We ran PET-MAD corrected by r2SCAN on HfTi2N4 (space group Cmcm) (temperature: 1600) and found that its thermal expansion anisotropy (α_max − α_min along the cell axes) from 300 K to 1600 K in MD with a DFT-corrected potential is 3.3 ppm/K.